Cu2NiZnTe4 in No. 121, phosphorus substituting for tellurium (PTe), substitution level 1/16 / DFT-r2SCAN / substitution energy E_sub: 0.67 eV
Cs2PtF4Cl2 (100) surface in No. 139, film 13.9 angstroms in thickness / DFT-HSE06 / computed band gap: 3.70 eV
ZrAg5 in P4/mmm, Mg substituting for Ag (site 3 of 3), 1 in 20 / DFT-r2SCAN / substitution energy E_sub: -0.16 eV
orthorhombic calcium zirconium oxide / DFT-HSE06 / enthalpy of formation: -3.43 eV atom⁻¹ [experiment: formation enthalpy -1766.9 kJ/mol, or -3.6625 eV/atom (298 K)]